Simulation summary

Calculations on Bi2O2Se (#139) (at a pressure of 4.5 GPa) with PBE yield a lowest optical phonon at the zone centre (negative if imaginary) of 64.31 cm⁻¹.
Calculations on Sc3AlIn2N6 (#157) with PBEsol yield a static permittivity of 13.1.